Calculated properties

CdZnS₂ (space group No. 115)
functional: PET-OMat-S (machine-learned potential)
wavenumber of the lowest-lying optical phonon at the Brillouin zone centre (negative if imaginary): 69.32 cm^-1

In2AlP2As (space group Imm2), -3% uniaxial strain along [010], other dimensions held
functional: GGA-PBEsol
wavenumber of the lowest-lying optical phonon at the Brillouin zone centre (negative if imaginary): 64.30 cm^-1

B2NAs (space group P-4m2), +0.5% biaxial strain in the (110) plane
functional: MACE-MPA-0+D3(BJ) (machine-learned potential)
remark: doubtful: it relaxed to a cell whose proportions differ from the given one's by over 8%
wavenumber of the lowest-lying optical phonon at the Brillouin zone centre (negative if imaginary): 308.8 cm^-1

Pd₃NiGe₂Si₂ (space group No. 6)
functional: PET-OMat-S (machine-learned potential)
wavenumber of the lowest-lying optical phonon at the Brillouin zone centre (negative if imaginary): 91.61 cm^-1